According to HSE06, NbAuZn2 in No. 65 has a calculated band gap of 0.00 eV. According to PBEsol+D3, ordered ZnSe0.75Te0.25 in No. 8 has a bulk modulus of 71 GPa. According to optB86b-vdW, AuGeAs in P3m1 has a formation energy of 0.07 eV per atom. According to r2SCAN+SOC, AuCuHgSnS4 in No. 82 has a formation energy of -0.28 eV per atom.